First-principles data

formula; space group; method; remark; result
MgTi2NiPt2Zn2; P-4m2; r2SCAN; -; "elastic stiffness C11 270 GPa; elastic stiffness C12 60.8 GPa; elastic stiffness C13 147 GPa; elastic stiffness C33 168 GPa; elastic stiffness C44 108 GPa; elastic stiffness C66 17.0 GPa"
YScCu2Si2; P-3m1; r2SCAN; -; "elastic stiffness C11 237 GPa; elastic stiffness C12 65.6 GPa; elastic stiffness C13 72.2 GPa; elastic stiffness C33 111 GPa; elastic stiffness C44 70.5 GPa; elastic stiffness C14 8.9 GPa"
Mg2O(SO4); C2/m; r2SCAN; -; "elastic stiffness C44 36.2 GPa; elastic stiffness C55 23.3 GPa; elastic stiffness C66 43.7 GPa; elastic stiffness C15 10.9 GPa; elastic stiffness C25 28.5 GPa; elastic stiffness C35 34.9 GPa"
CrTa2O5N; Pmn21; r²SCAN+U; -; "elastic stiffness C11 490 GPa; elastic stiffness C12 165 GPa; elastic stiffness C13 166 GPa; elastic stiffness C22 303 GPa; elastic stiffness C23 210 GPa; elastic stiffness C33 302 GPa"
C11H10Cu2I2N2S; P-1; r²SCAN+rVV10; -; "elastic stiffness C11 61.7 GPa; elastic stiffness C12 11.7 GPa; elastic stiffness C13 15.0 GPa; elastic stiffness C22 23.3 GPa; elastic stiffness C23 10.8 GPa; elastic stiffness C33 22.3 GPa"
CaMg4Ir; Pmma; r2SCAN; -; "elastic stiffness C44 31.5 GPa; elastic stiffness C55 25.6 GPa; elastic stiffness C66 34.5 GPa"
Tm2Cr2C3; C2/m; r2SCAN; -; "elastic stiffness C44 64.9 GPa; elastic stiffness C55 95.7 GPa; elastic stiffness C66 104 GPa; elastic stiffness C15 -33.2 GPa; elastic stiffness C25 10.8 GPa; elastic stiffness C35 26.0 GPa"
RuBrF3; Cmmm; r²SCAN+rVV10; -; "elastic stiffness C11 30.6 GPa; elastic stiffness C12 6.9 GPa; elastic stiffness C13 19.7 GPa; elastic stiffness C22 22.9 GPa; elastic stiffness C23 8.5 GPa; elastic stiffness C33 131 GPa"
LuFe4Al8; I4/mmm; r2SCAN; -; "elastic stiffness C11 288 GPa; elastic stiffness C12 39.0 GPa; elastic stiffness C13 43.4 GPa; elastic stiffness C33 271 GPa; elastic stiffness C44 73.1 GPa; elastic stiffness C66 79.5 GPa"
Ag2As2O7; C2/m; r2SCAN; -; "elastic stiffness C11 85.0 GPa; elastic stiffness C12 53.1 GPa; elastic stiffness C13 64.5 GPa; elastic stiffness C22 169 GPa; elastic stiffness C23 102 GPa; elastic stiffness C33 123 GPa"
PdAu4; C2/m; r2SCAN; elastically unstable; elastic stiffness C46 -27.7 GPa
VCrNiPt; Pmmm; r2SCAN; -; "elastic stiffness C44 154 GPa; elastic stiffness C55 145 GPa; elastic stiffness C66 145 GPa"